First-principles data

## rubidium sodium niobium sulfide Rb2NaNbS4 (#2)
r²SCAN with spin–orbit coupling results
spin splitting of the valence band: 0.00 meV
k-linear spin-splitting coefficient of the valence band: 0.00 eV Å
spin splitting of the conduction band: 0.00 meV
spin-splitting coefficient α for conduction electrons: 0.00 eV Å

## strontium manganese tin oxide Sr2MnSn2O8 (#12)
r²SCAN+U results
splitting between the top valence band and the next same-spin band: 0.06 eV

## Pb3Zr2TiO9 (Cm)
r²SCAN results
electric field gradient Vzz at Ti: 5.43 ×10²¹ V/m²
asymmetry parameter η of the Ti EFG tensor: 0.96
magnitude of CQ(Ti): 32.4 MHz
maximum titanium nuclear quadrupole resonance (NQR) frequency: 6.26 MHz

## lithium chromium oxide Li3CrO4 (#7)
r²SCAN+U results
volume: 10.4 Å^3/atom

## intermetallic Ba3RhGa3 (#12)
r²SCAN results
bulk modulus B: 26 GPa

## Zr5Ge2 (C2/c)
r²SCAN results
perceptual lightness L*: 76
redness (a*): 0.00
CIELAB yellow-blue coordinate b*: 1
CIELAB chroma C*: 1

## Y2InGa9 (P4/mmm)
r²SCAN results
mean atoms-in-molecules (AIM) charge on Y: 1.50 e
mean atoms-in-molecules (AIM) charge on In: 0.22 e
mean atoms-in-molecules (AIM) charge on Ga: -0.36 e

## intermetallic Rh4Pt4In (#139)
r²SCAN results
bare Drude plasma energy: 5.20 eV
smallest eigenvalue of the unscreened plasma frequency tensor: 5.09 eV
Q_LSP (−ε′/ε″) at 633 nm: 0.71
solar absorptance αs (opaque): 24 %
T_lum (film thickness 10 nm): 16 %
energy width ΔE of the hyperbolic window: 0.00 eV

## AlMo4S8 (R3m)
r²SCAN results
spin splitting between the valence band edges: 0.09 eV
spin splitting between the conduction band edges: 1.05 eV

## ZnPd7Sb2Te2 (#139)
r²SCAN results
ε″ (interband, 0.5 eV): 57
ε″ (interband, 0.75 eV): 52
ε″ (interband, 1 eV): 45
ε″ (interband, 1.25 eV): 34
ε″ (interband, 1.5 eV): 27
ε″ (interband, 2 eV): 16

## intermetallic Sc4PdGa2Al (#166)
r²SCAN results
bare plasma frequency ωpl: 3.37 eV
RMS Fermi velocity: 3.99 ×10⁵ m/s
bulk resistivity × electron mean free path: 18.5 ×10⁻¹⁶ Ω m²
min. plasma freq.: 3.28 eV
ωp,max: 3.42 eV
ρλ product along the best axis: 18.0 ×10⁻¹⁶ Ω m²

## magnesium gallium aluminum oxide MgGaAlO4 (#74)
r²SCAN results
volume: 9.6 Å^3/atom